{"formula": "N diffusion along the (10-13)[1-210] symmetric tilt grain boundary in hcp Ru", "xc": "RPBE", "remark": "the same calculation in r2SCAN missed its lab check", "Em of interstitial N along [1-210] [eV]": 1.24, "Em of interstitial N along [30-3-2] [eV]": 2.04}
{"formula": "N grain boundary diffusion along the Σ9 (221)[1-10] symmetric tilt boundary in fcc Rh", "xc": "RPBE", "remark": "the same calculation in r2SCAN missed its lab check", "Em of interstitial N along [1-10] [eV]": 0.62, "Em of interstitial N along [11-4] [eV]": 1.36}
{"formula": "diffusion of N along the fcc Ir Σ5 (310)[001] symmetric tilt GB", "xc": "PBEsol", "remark": "the same calculation in r2SCAN missed its lab check", "Em of interstitial N along [001] [eV]": 0.88, "Em of interstitial N along [1-30] [eV]": 0.99}
{"formula": "N interface diffusion at the Cu(111) ∥ α-quartz SiO2(0001) CSL interface (O-terminated)", "case": "matched at 4:1 surface cells, rotated by 0°, SiO2 strained by 2.8% and 2.8%", "xc": "r²SCAN", "remark": "this method missed its lab check; an idealized interface; some host atoms leave their sites in the lowest form", "Em of interstitial N along [-101] [eV]": 0.55, "Em of interstitial N along [1-21] [eV]": 0.55}